LAK on r2SCAN geometries predicts that an O atom (bonded to 3 Ga; 3.74 Å from the defect) at interstitial H (charge -1; as a hydroxyl; nearest metals Ga at 2.4 Å, In at 2.4 Å, Zn at 2.4 Å, In at 2.7 Å and Ga at 3.4 Å) in amorphous InGaZnO4 (cooled at 3 K/ps) (remark: such values missed their lab check; a learned potential made the glass; metals trap two of the electrons, and in HSE06 such forms are almost never as stable as charge +1; includes a lasting rearrangement of the glass) has a quadrupole coupling C_Q of ¹⁷O of 4.33 MHz.
LAK on r2SCAN geometries predicts that an O atom (bonded to 2 In and 2 Zn; 3.07 Å from the defect) at an O vacancy holding one H (charge +1; as H on metal; the missing O was bonded to 2 In and 2 Zn; nearest metals Zn at 1.9 Å, In at 2.1 Å, In at 2.5 Å, Zn at 3.0 Å and Ga at 3.4 Å) in amorphous oxide with a metal composition of In:Ga:Zn = 1:1:2 (remark: such values missed their lab check; a learned potential made the glass) has a quadrupole coupling C_Q of ¹⁷O of -2.24 MHz.
DFT-r2SCAN gives an O atom (bonded to 2 In and 1 Ga; to 3 In and 1 Ga without the defect; 2.92 Å from the defect) at interstitial H (charge +1; as a hydroxyl; nearest metals In at 2.4 Å, Ga at 2.7 Å, In at 2.7 Å, In at 2.8 Å and In at 2.9 Å) in amorphous In-Ga oxide (In:Ga = 3:1) (remark: such values missed their lab check; a learned potential made the glass) a quadrupole coupling C_Q of ¹⁷O of 2.99 MHz and a field-gradient asymmetry η of 0.79.
HSE06 on r2SCAN geometries gives an O atom (bonded to 3 Ga; 3.75 Å from the defect) at an O vacancy (charge +2; the missing O was bonded to 2 Ga; nearest metals Ga at 2.4 Å, Ga at 2.7 Å, Ga at 3.0 Å, Ga at 3.3 Å and Ga at 3.5 Å) in am-Ga₂O₃ (remark: such values missed their lab check; a learned potential made the glass) a quadrupole coupling C_Q of ¹⁷O of 5.05 MHz.
HSE06 on r2SCAN geometries gives an O atom (bonded to 1 Ga and 2 Zn; 3.33 Å from the defect) at an O vacancy holding two H (charge 0; as two H on metals; the missing O was bonded to 3 In; nearest metals In at 1.9 Å, In at 2.2 Å, In at 2.3 Å, Zn at 2.9 Å and Zn at 3.2 Å) in amorphous oxide with a metal composition of In:Ga:Zn = 4:2:3 (remark: such values missed their lab check; a learned potential made the glass; the sign means little, as η is near 1) a quadrupole coupling C_Q of ¹⁷O of 4.20 MHz.
HSE06 on r2SCAN geometries predicts that an O atom (bonded to 3 In and 1 Ga; 3.44 Å from the defect) at interstitial H (charge +1; as a hydroxyl; nearest metals Zn at 2.2 Å, Zn at 2.3 Å, Zn at 2.4 Å, In at 2.8 Å and In at 2.9 Å) in amorphous In-Ga-Zn oxide (In:Ga:Zn = 5:1:6) (remark: such values missed their lab check; a learned potential made the glass) has a quadrupole coupling C_Q of ¹⁷O of 3.76 MHz.
r2SCAN with semicore states gives an O atom (bonded to 2 Ga and 1 Zn at 1.85 to 1.98 Å) in amorphous oxide with a metal composition of In:Ga:Zn = 1:3:2 (defect-free quenched configuration #3) (remark: such values missed their lab check; a learned potential made the glass) a quadrupole coupling C_Q of ¹⁷O of 4.97 MHz.